When a surface O atom (bonded to H and 2 Hf; 0.3 Å below the adsorbate-free surface's top heavy atom) beside intact adsorbed aniline on hydroxylated monoclinic HfO2(-111), with 2.3 terminal OH and 2.3 bridging OH per nm² (coverage 0.76 per nm²) is calculated with r²SCAN on r²SCAN+rVV10 geometries, the atoms-in-molecules (AIM) charge on O in the ground state is -1.30 e and the Bader charge on core-ionised O, counting the hole's positive charge is -0.89 e. We ran r²SCAN on a Zn atom (bonded to 4 O; 2.89 Å from the defect) at an O vacancy holding one H (charge -1; as H on metal; the missing O was bonded to 3 In; nearest metals In at 1.9 Å, In at 1.9 Å, In at 2.0 Å, Zn at 2.9 Å and Ga at 3.5 Å) in amorphous InGaZnO4 generated with a cooling rate of 3 K/ps (remark: such values missed their lab check; a learned potential made the glass; metals trap two of the electrons, and in HSE06 such forms are almost never as stable as charge +1; includes a lasting rearrangement of the glass) and found that its ⁶⁷Zn NMR quadrupolar coupling parameter C_Q is 18.9 MHz and its quadrupolar asymmetry parameter η_Q is 0.73. When the reaction [Ge(C2H4NO2)(OH)3(H2O)](aq) ⇌ [Ge(C2H4NO2)(OH)4]⁻(aq) + H⁺(aq) (ligand, in any protonation state: glycinate) is calculated with LC-ωPBE-D3(BJ)/SMD//B3LYP-D4 with no outer waters and a literature proton hydration energy (remark: the same calculation in ωB97M-V/SMD missed its lab check; the method's mean absolute error on like measurements is 4.1 log units), the −log K_a at 25 °C is 6.6. When the 36 In atoms in amorphous In-Ga-O with In:Ga = 1:1 (quenched structure 2, no defects) is calculated with r²SCAN (remark: not checked against measurements; a learned potential made the glass), the mean In 1s core-level binding-energy shift in the initial-state approximation for the 13 sites bonded to 5 O, with respect to the mean of all In sites is 0.11 eV and the mean In 1s core-level binding-energy shift in the initial-state approximation for the 23 sites bonded to 6 O, with respect to the mean of all In sites is -0.06 eV.